Calculated properties

MoCl₄* on CH₃-precovered Mo(321), 7.2 CH₃ nm⁻², 1.11 nm² cell
functional: rev-vdW-DF2
remark: this method missed its lab check on clean surfaces; the layer rearranges into a higher form than its reference, and a lower one may exist; an adsorbed state may be short-lived; it may split as it lands; the search may have missed a lower arrangement of the layer
weakening of adsorption relative to the clean surface (positive if weaker): 2.82 eV

CH3 adsorbed on Ir(211) precovered with 1.6 acac per nm², 1.82 nm² cell, acac: acetylacetonate
functional: RPBE//rev-vdW-DF2
remark: the same calculation in rev-vdW-DF2 missed its lab check on clean surfaces; the layer has a lower arrangement that the search missed; the search may have missed a lower arrangement of the layer; the clean surface's cell may differ in width
weakening of adsorption relative to the clean surface (positive if weaker): 0.16 eV

CH3CH(CH3)OH adsorbed on Ru(0001) precovered with 0.6 cymene per nm², 1.59 nm² cell, cymene: p-cymene
functional: rev-vdW-DF2
remark: this method missed its lab check on clean surfaces; the clean surface's cell may differ in width
weakening of adsorption relative to the clean surface (positive if weaker): 0.06 eV

Si2H6 adsorbed on Co/Si-terminated CoSi(100) precovered with 13.7 Si per nm², 1.17 nm² cell
functional: optB88-vdW//rev-vdW-DF2
remark: the same calculation in rev-vdW-DF2 missed its lab check on clean surfaces; an adsorbed state may be short-lived; it may split as it lands; it binds differently on the clean surface
weakening of adsorption relative to the clean surface (positive if weaker): 1.57 eV